Calculated properties

1. Cu2AuVSe4 (space group P31): HSE06 hybrid DFT calculated least direct gap 1.72 eV
2. orthorhombic GdFeNi$_4$ (space group Cmmm): r2SCAN meta-GGA largest atomic moment 7.16 μB, magnetisation 0.39 T, size of the spin polarisation at Fermi level 42 %, lead of parallel spins over the best other order -33 meV per magnetic atom; vs experiment: GdFeNi4 (P6/mmm): saturation moment per atom = 0.542 μB
3. Bi2Hg2TaO4F4 (space group P21/c): r2SCAN+rVV10 net magnetic moment 0.00 μB/atom
4. perovskite MnVO3 (space group Pnma), (120) surface: r2SCAN meta-GGA work function 4.68 eV
5. hexagonal Na$_3$Nb$_3$MoTe$_8$ (space group P6$_3$/mmc): r2SCAN+rVV10 bulk modulus 47 GPa
6. triclinic Al$_7$O$_3$(PO$_4$)$_5$ (space group P1): r2SCAN meta-GGA electronic permittivity 2.26, lowest optical vibration at Γ 31 cm⁻¹, highest vibration at Γ, with the longitudinal shift 1278 cm⁻¹
7. tetragonal HfTaNb$_2$C$_3$N (space group P4/mmm): r2SCAN meta-GGA calculated band gap 0.00 eV
8. tetragonal Li$_3$Pt$_2$In$_3$ (space group P$\bar{4}$m2), wavelength: 633, thickness: 10: r2SCAN, from the optical spectrum plasma energy of the free electrons 6.60 eV
9. ThRu2P2 (space group P3221): HSE06 hybrid DFT calculated band gap 0.54 eV
10. orthorhombic K$_2$OsO$_4$ (space group Amm2): HSE06 hybrid DFT calculated least direct gap 2.56 eV
11. triclinic Pd$_4$Pt$_{16}$As$_5$Se$_{11}$ (space group P1): r2SCAN meta-GGA shear modulus 46 GPa, Young's modulus 124 GPa
12. FeV2O6 (space group C2/c): r2SCANh calculated band gap 0.98 eV